First-principles data

Calculations on In3P2As (I-4m2) with MACE-MPA-0+D3(BJ) (machine-learned potential) yield a formation energy of -0.18 eV per atom.
With MACE-MPA-0 (machine-learned potential), we obtain for LiNbOS (Pmm2, no. 25) a formation energy of -1.55 eV per atom.
Calculations on Ta2AlN3 (P-6) with MACE-MPA-0 (machine-learned potential) yield a formation energy of -0.85 eV per atom.
Calculations on skutterudite As3Co with SevenNet-0 (machine-learned potential) yield a formation energy of -0.29 eV per atom.
Calculations on Na6PtV2F18 (P1) with PBE+U yield a formation energy of -2.89 eV per atom.
Calculations on Ge2PdPt5Si (Amm2, no. 38) with PBEsol yield a formation energy of -0.54 eV per atom.
Calculations on Au2VCS (P-6m2) with PBE yield a formation energy of 0.64 eV per atom.
Calculations on Bi3GeSbSe7 (P3m1, no. 156) with rev-vdW-DF2 yield a formation energy of -0.34 eV per atom.
With MACE-MPA-0 (machine-learned potential), we obtain for O6PbRu2Sr (Amm2, no. 38) a formation energy of -1.49 eV per atom.
With PBEsol, we obtain for KNa4AuSb2 (R-3m) a formation energy of -0.44 eV per atom.
Calculations on OsSeTe (Pmn21) with PET-MAD-S 1.6 (machine-learned potential) yield a formation energy of -0.18 eV per atom.
Calculations on Al4Co2PtRu (Cmmm, no. 65) with r2SCAN (remark: doubtful: it includes the strain energy of another functional's geometry) yield a formation energy of -0.73 eV per atom.
Calculations on PbS2Zn (P3m1, no. 156) with PET-OMat-S (machine-learned potential) yield a formation energy of -0.53 eV per atom.
With rev-vdW-DF2, we obtain for Mo2Te8TiW (Pm, no. 6) a formation energy of -0.22 eV per atom.
Calculations on MoTe6W2 (P3m1, no. 156) with rVV10 yield a formation energy of -0.04 eV per atom.
Calculations on Mg2Br3I (P3m1) with PBE+D3(BJ) yield a formation energy of -1.63 eV per atom.
With LDA, we obtain for Al5NiTa2Ti2 (P4mm, no. 99) (remark: doubtful: it includes the strain energy of another functional's geometry) a formation energy of -0.41 eV per atom.
Calculations on InS6Sr2V (Pmm2, no. 25) with PBE (remark: doubtful: it includes the strain energy of another functional's geometry) yield a formation energy of -1.16 eV per atom.
Calculations on HoNiSn4 (Cmmm, no. 65) with PBE yield a formation energy of -0.34 eV per atom.
Calculations on ScBP2 (Cm) with MACE-MPA-0 (machine-learned potential) yield a formation energy of -0.55 eV per atom.
With MACE-MPA-0 (machine-learned potential), we obtain for IO2SbTh2 (P4mm, no. 99) a formation energy of -2.54 eV per atom.
Calculations on SnGeO2 (P4/nmm) with LDA (remark: doubtful: it includes the strain energy of another functional's geometry) yield a formation energy of -1.40 eV per atom.
With LDA, we obtain for GaInSeTe (P-6m2, no. 187) (remark: doubtful: it includes the strain energy of another functional's geometry) a formation energy of -0.38 eV per atom.
Calculations on OSTi (P3m1, no. 156) with rev-vdW-DF2 yield a formation energy of -2.26 eV per atom.
With PBE+D3(BJ), we obtain for NbReS3Te (P3m1, no. 156) a formation energy of -0.55 eV per atom.
Calculations on Co2Cr (I4/mmm, no. 139) with PBEsol yield a formation energy of 0.09 eV per atom.
With vdW-DF-cx, we obtain for Na2S6TeV3 (P-62m, no. 189) a formation energy of -1.18 eV per atom.
With PBE, we obtain for Mg6S3Se2Te (P4/mmm, no. 123) a formation energy of -1.19 eV per atom.
With LDA, we obtain for CHfNW (P3m1, no. 156) a formation energy of -0.85 eV per atom.
Calculations on O6Si2Sn (C222, no. 21) with r2SCAN yield a formation energy of -2.46 eV per atom.
Calculations on PbSeSnTe (R3m, no. 160) with rVV10 yield a formation energy of -0.43 eV per atom.
Calculations on L12 Pt3In (Pm-3m) with r2SCAN yield a formation energy of -0.43 eV per atom.